First-principles data

[r²SCAN+rVV10 shifted to the HSE06 gap] C14H14O3 [P-1]: zero-frequency electronic refractive index = 1.92, ε_inf = 3.68, real part of the complex refractive index at 589 nm = 2.06, optical birefringence (λ → ∞) = 0.656, double refraction for 589 nm light = 0.895, direct absorption edge (α = 1 μm⁻¹) = 2.88 eV
[r²SCAN] La-Zn-Ga compound La5Zn5Ga2 [C2/m]: interband part of Im ε(ω) at a photon energy of 0.5 eV = 88, interband part of Im ε(ω) at a photon energy of 0.75 eV = 51, interband part of Im ε(ω) at a photon energy of 1 eV = 32, interband part of Im ε(ω) at a photon energy of 1.25 eV = 27, interband part of Im ε(ω) at a photon energy of 1.5 eV = 22, interband part of Im ε(ω) at a photon energy of 2 eV = 20
[r²SCAN] KO8RhS2 [C2/m]: average Bader volume per K atom = 19.9 Å^3, average Bader volume per Rh atom = 11.7 Å^3, average Bader volume per S atom = 3.6 Å^3, average Bader volume per O atom = 14.8 Å^3
[r²SCAN+rVV10] beta-Ge2Hg3K2S8: electron DOS effective mass = 0.42 m_e, effective density of states in the conduction band at 300 K = 6.9e+18 cm^-3, energy distance from the lowest conduction band to the next = 0.71 eV, hole effective mass = 0.87 m_e, valence band DOS mass = 0.86 m_e, valence band effective density of states Nv at 300 K = 2e+19 cm^-3
[r²SCAN+U] strontium cobalt tungsten oxide Sr3Co2WO9 [C2/m]: theoretical density = 6.49 g/cm^3
[r²SCAN] hafnium iron cobalt boride HfFeCo2B [P4/mmm]: magnetization M = 0.28 μ_B/atom
[r²SCAN] CsBe2P3O10 [C2/c]: first-neighbor distance r(P–O) = 1.50 Å, first-neighbor distance r(Be–O) = 1.60 Å, first-neighbor distance r(Cs–O) = 3.14 Å
[r²SCAN] Sr2Ag3Au2 [C2/m]: electric field gradient (EFG) Vzz at strontium nuclei = 3.40 ×10²¹ V/m², ηQ(Sr) = 0.71, size of the Sr NMR quadrupolar coupling CQ = 25.0 MHz, maximum strontium nuclear quadrupole resonance (NQR) frequency = 4.00 MHz
[r²SCAN] lanthanum lead phosphide La5Pb3P [P6_3/mcm]: occupied Pb 6p band center relative to the Fermi level = -1.30 eV, P 3p orbital occupancy per atom = 3.7, occupied P 3p band center relative to the Fermi level = -2.49 eV
[HSE] As4Cl3Nd5O12 [P2/c] (remark: 4f levels left out): calculated bandgap = 4.99 eV
[r²SCAN+rVV10] Ba6Sb2AsN [P21/c]: bulk modulus B = 33 GPa
[r²SCAN] gold scandium selenide AuSc5Se4 [I4/m]: unscreened free-carrier plasma energy ħω_p = 2.00 eV, minimum unscreened plasma energy over polarizations = 1.55 eV, ħω of the lowest plasmon = 11.35 eV, plasmonic figure of merit −ε′/ε″ at 633 nm = 0.22, fraction of incident sunlight absorbed by an opaque specimen = 50 %, luminous transmittance T_lum for a 10 nm thin film = 45 %